DFT results

When KInClBr (space group No. 99) (ε_biax = -1% in the (100) plane) is calculated with MACE-MPA-0 (machine-learned potential), the energy relative to the unstrained cell is 0.704 meV/atom and the mean in-plane stress, positive in tension is -0.377 GPa.